{"compound": "gas-phase IrF₆ + Al(C₂H₅)₃ ligand-exchange product complex before dissociation into Ir(C₂H₅)F₅ and Al(C₂H₅)₂F", "system": "on the quartet potential energy surface", "method": "ωB97M-V//ωB97X-D3(BJ)", "remark": "not checked against measurements; strong spin-orbit coupling is left out", "298 K enthalpy referenced to the isolated reactants [kJ mol⁻¹]": -584.1}
{"compound": "the gas-phase reaction RuOF3 → RuOF2 + F", "method": "PBE0-D3(BJ)", "remark": "not checked against measurements; a ground state's spin is unsure", "enthalpy change for the reaction at 298 K [kJ mol⁻¹]": 298.4, "entropy of reaction at 298 K and 1 bar [J/(mol K)]": 119}
{"compound": "amorphous SiO2 with 4.1 OH per nm²", "system": "reaction [C4H12NSi]* + Ru(PhEt)(Et-chd) → [C4H12NSi]Ru(PhEt)* + Et-chd (Ru(PhEt)(Et-chd) = (1-ethyl-1,4-cyclohexadiene)(ethylbenzene)ruthenium) at a full inhibitor layer of bis(dimethylamino)dimethylsilane (bound by SiMe2(NMe2)2 + H* → SiC4H12N* + C2H7N; 2.1 per nm²), 1.45 nm² cell", "method": "HSE06-D3(BJ)//r2SCAN+rVV10", "remark": "not checked against measurements; one patch of a glass that a learned potential made; the separated products may be too high; the slab has a lower form", "reaction energy between isolated reactants and isolated products [eV]": 2.04}
{"compound": "perovskite BaTiO₃ with 1 Mg and 2 Ta both substituting for Ti per 8 formula units", "system": "lowest-energy configuration found, relaxed at zero stress, space group Cm, pseudocubic axes a ≤ b ≤ c, single domain, clamped, 0 K", "method": "DFT (LDA)", "remark": "the same calculation in r2SCAN+rVV10 missed its lab check; the cell is polar, so this may be a frozen ferroelectric's response", "orientationally averaged static dielectric constant": 71.6, "static dielectric constant along a": 76.9, "static permittivity in the b direction": 76.9, "c-axis static dielectric constant": 61.0}
{"compound": "atomic Cl adsorbed on Mo(110) precovered with 7.1 N per nm²", "system": "1.12 nm² cell", "method": "rev-vdW-DF2", "remark": "the layer rearranges into a higher form than its reference, and a lower one may exist", "d_min(Cl–Mo), adsorbate Cl to surface Mo [Å]": 2.47}
{"compound": "a-InGaZnO₄", "system": "O atom (of a hydroxyl; neighbours Ga at 1.89 Å (which has 4 O), Zn at 2.14 Å (4 O), Zn at 2.43 Å (4 O); H at 0.980 Å; 0.98 Å from the defect) at interstitial H (charge -1; as a hydroxyl; nearest metals Ga at 2.3 Å, Ga at 2.4 Å, Ga at 2.7 Å, Zn at 2.7 Å and Zn at 2.7 Å)", "method": "r2SCAN ΔSCF", "remark": "a learned potential made the glass; the structure isn't a minimum in HSE06; it may ionize in a larger cell; metals trap two of the electrons, and in HSE06 such forms are almost never as stable as charge +1; includes a lasting rearrangement of the glass; without the cell's charged background, about 0.2 eV higher per unit of positive charge", "O 1s BE shift vs. mean O BE of the defect-free film [eV]": 1.50}
{"compound": "hafnium oxide", "space_group": "Pca2₁", "system": "point defect Ta_Hf, most stable geometry for each charge state", "method": "DFT (r2SCAN)", "remark": "not checked against measurements", "charge-state transition level (0/-) referenced to the VBM [eV]": 4.31, "pressure derivative of the (0/-1) level position above the valence-band maximum [meV/GPa]": 20, "pressure derivative of the (0/-1) level depth below the conduction-band minimum [meV/GPa]": -9}
{"compound": "a-In–Ga–Zn–O with cation ratio In:Ga:Zn = 1:2:1", "system": "O atom (bonded to 1 In, 1 Ga and 1 Zn; 3.79 Å from the defect) at interstitial H (charge -1; as H on metal; nearest metals Ga at 1.6 Å, Zn at 2.1 Å, Ga at 2.7 Å, Ga at 3.1 Å and Ga at 3.2 Å)", "method": "DFT (r2SCAN)", "remark": "such values missed their lab check; a learned potential made the glass; usually not the lowest form at this charge; includes a lasting rearrangement of the glass", "C_Q (e²qQ/h) of ¹⁷O [MHz]": 5.60, "quadrupolar asymmetry parameter ηQ": 0.18}